Simulation summary

Within DFT-PBEsol, ordered ZnS0.25Se0.25Te0.5 (No. 8) (-1.5% uniaxial strain along [010]) is found to have an elastic strain energy of 1.280 meV atom⁻¹ and a longitudinal stress in uniaxial tension (+) or compression (−) of -1.135 GPa.
SrHgSi (P63/mmc) (+2.4% uniaxial strain along [0001]) was studied in DFT-PBEsol, where its elastic strain energy equals 2.021 meV atom⁻¹.
ordered PbCdS0.5Se1.5 (No. 6) (+2.4% shear strain between [001] and [010]) was studied in rev-vdW-DF2, where its elastic strain energy equals 1.060 meV atom⁻¹ and its shear stress σs equals 0.542 GPa.
Within DFT-PBEsol, LuSc3S4F4 (No. 107) (+1.5% biaxial strain in the (110) plane) is found to have an elastic strain energy of 3.780 meV atom⁻¹ and a mean biaxial stress (tension positive) of 2.824 GPa.
Within DFT-r2SCAN, BaCu2HfS4 (No. 23) (-2.4% uniaxial strain along [100]) is found to have an elastic strain energy of 2.933 meV atom⁻¹ and a longitudinal stress in uniaxial tension (+) or compression (−) of -1.612 GPa.
Within DFT (LDA), AgCu5 (No. 123) (-0.75% uniaxial strain along [110]) (remark: doubtful: the k-mesh, or the interpolation on it, may be too coarse) is found to have an elastic strain energy of 0.323 meV atom⁻¹ and a longitudinal stress in uniaxial tension (+) or compression (−) of -0.433 GPa.
Hg6ZnS2Se5 (No. 160) (+1.12% shear strain between [0001] and [1-100]) was studied in r2SCAN+rVV10, where its elastic strain energy equals 0.125 meV atom⁻¹ and its shear stress σs equals 0.133 GPa.
Within DFT-r2SCAN, CuPN2 (I-42d) (-2.4% biaxial strain in the (110) plane, other dimensions held) is found to have an elastic strain energy of 19.66 meV atom⁻¹ and a mean biaxial stress (tension positive) of -14.49 GPa.
Sr2ScO3Cl (P4/nmm) (+1.5% uniaxial strain along [110]) was studied in SevenNet-l3i5+D3(BJ) (machine-learned potential), where its elastic strain energy equals 1.721 meV atom⁻¹ and its longitudinal stress in uniaxial tension (+) or compression (−) equals 2.182 GPa.
zirconium orthogermanate (ZrGeO4) (No. 65) (-0.75% uniaxial strain along [100]) was studied in DFT-r2SCAN, where its elastic strain energy equals 0.800 meV atom⁻¹ and its longitudinal stress in uniaxial tension (+) or compression (−) equals -2.709 GPa.
Within DFT-r2SCAN, In4Ga2As3Sb3 (No. 156) (+1% uniaxial strain along [1-100], other dimensions held) is found to have an elastic strain energy of 0.818 meV atom⁻¹ and a longitudinal stress in uniaxial tension (+) or compression (−) of 0.867 GPa.
NaZnSeH (R-3m) (-0.75% biaxial strain in the (11-20) plane) was studied in PET-OMAD-S (machine-learned potential), where its elastic strain energy equals 0.395 meV atom⁻¹ and its mean biaxial stress (tension positive) equals -0.476 GPa.
Within DFT-r2SCAN, bismuth orthoarsenate (BiAsO4) (No. 88) (-1.5% biaxial strain in the (110) plane) is found to have an elastic strain energy of 3.512 meV atom⁻¹ and a mean biaxial stress (tension positive) of -3.017 GPa.
ordered CsLaS0.5Se1.5 (No. 156) (-0.75% biaxial strain in the (0001) plane) was studied in WC, where its elastic strain energy equals 0.843 meV atom⁻¹ and its mean biaxial stress (tension positive) equals -0.547 GPa.
Sc2O2Se (No. 164) (-3% uniaxial strain along [0001]) was studied in rVV10, where its elastic strain energy equals 7.464 meV atom⁻¹ and its longitudinal stress in uniaxial tension (+) or compression (−) equals -5.346 GPa.
TiO2-II (Pbcn) (+5.4% shear strain between [001] and [100]) was studied in GFN1-xTB (tight binding), where its elastic strain energy equals 8.660 meV atom⁻¹ and its shear stress σs equals 5.617 GPa.
Within N12, cadmium carbodiimide (CdCN2) (No. 166) (+1.5% shear strain between [0001] and [11-20]) is found to have an elastic strain energy of 0.220 meV atom⁻¹ and a shear stress σs of 0.223 GPa.
Li5CuO4 (No. 12) (-1% biaxial strain in the (100) plane) was studied in PBEsol+U, where its elastic strain energy equals 0.845 meV atom⁻¹ and its mean biaxial stress (tension positive) equals -1.514 GPa.
indium metal (In) (No. 139) (-1% uniaxial strain along [001]) was studied in PBEsol+D3(BJ) (remark: doubtful: the k-mesh, or the interpolation on it, may be too coarse), where its elastic strain energy equals 0.505 meV atom⁻¹ and its longitudinal stress in uniaxial tension (+) or compression (−) equals -0.465 GPa.
Ba2MgInZn2Ga4 (No. 21) (-1.5% biaxial strain in the (001) plane) was studied in DFT-HSE06, where its elastic strain energy equals 3.422 meV atom⁻¹ and its mean biaxial stress (tension positive) equals -1.561 GPa.
M'-YTaO4 (P2/c) (+2% biaxial strain in the (100) plane) was studied in DFT-PBEsol, where its elastic strain energy equals 7.906 meV atom⁻¹ and its mean biaxial stress (tension positive) equals 5.052 GPa.
Within DFT-PBEsol, ZnCdSn2P3As (P1) (-1% biaxial strain in the (001) plane) is found to have an elastic strain energy of 1.395 meV atom⁻¹ and a mean biaxial stress (tension positive) of -0.930 GPa.
ordered AlP0.5As0.25Sb0.25 (No. 38) (-0.75% biaxial strain in the (001) plane) was studied in DFT-r2SCAN, where its elastic strain energy equals 0.994 meV atom⁻¹ and its mean biaxial stress (tension positive) equals -0.920 GPa.
InGa2N2As (P3m1) (+3.6% biaxial strain in the (10-10) plane) was studied in SevenNet-l3i5 (machine-learned potential), where its elastic strain energy equals 19.00 meV atom⁻¹ and its mean biaxial stress (tension positive) equals 4.843 GPa.